DFT results

P-doped Σ5 (210)[001] symmetric tilt grain boundary of bcc Mo, areal solute density 1/0.89 nm⁻² | RPBE (remark: the same calculation in r2SCAN missed its lab check) | solute binding energy at the most stable site relative to a substitutional site in bulk Mo, negative if bound: -2.33 eV